{"formula": "hydroxylated (001) surface of monoclinic HfO2 with 7.6 bridging OH groups per nm²", "case": "surface Hf atom (bonded to 6 O, and to O of the adsorbate; 1.1 Å below the adsorbate-free surface's top heavy atom) beside intact adsorbed HCOOH, adsorbed at an areal density of 0.95/nm²", "xc": "r2SCAN on r2SCAN+rVV10 geometries", "remark": "at best metastable, as a reacted form is lower", "ground-state Bader charge of Hf [e]": 2.63, "Hf Bader charge (core-hole state, incl. hole charge) [e]": 2.79}